Hf2Zn (I4/mmm, No. 139)
functional: DFT (r2SCAN)
vibrational free energy F_vib at T = 50 K: 22 meV atom⁻¹
vibrational free energy F_vib at T = 100 K: 16 meV atom⁻¹
vibrational free energy F_vib at T = 200 K: -8 meV atom⁻¹
vibrational free energy F_vib at T = 298 K: -45 meV atom⁻¹
vibrational free energy F_vib at T = 600 K: -200 meV atom⁻¹
vibrational free energy F_vib at T = 1000 K: -466 meV atom⁻¹